## ordered Cs₀.₅Li₀.₅O (C2/c, #15)
DFT (r2SCAN) results
mean distance from the Li site to its 4 nearest neighbours: 1.866 Å

## ZnLi₂SiS₂Te₂ (C2, #5)
DFT (r2SCAN) results
mean distance from the Li site to its 4 nearest neighbours: 2.575 Å

## HgLi₂GeTe₂S₂ (C2, #5)
DFT-PBEsol results
mean distance from the Li site to its 4 nearest neighbours: 2.605 Å

## Li₂MgSiS₂Se₂ (C2, #5)
DFT-PBEsol results
mean distance from the Li site to its 4 nearest neighbours: 2.446 Å

## PbTi₂LiO₆ (C2/c, #15)
DFT (r2SCAN) results
mean distance from the Li site to its 4 nearest neighbours: 2.017 Å

## ordered LiIn₀.₅Ga₀.₅SeTe (C2, #5)
DFT-PBEsol results
mean distance from the Li site to its 4 nearest neighbours: 2.647 Å

## Li2Ni2TeO6 (C2/m)
DFT-PBEsol results
remark: not the ground state
mean distance from the Li site to its 4 nearest neighbours: 2.144 Å